[HISS] aluminum (Al) (R-3m, no. 166), (11-20)-oriented surface, slab thickness = 11.4 Å (remark: doubtful): near-Fermi-level density of states (DOS, window half-width ≈ 0.2 eV) = 0.318 states/eV per atom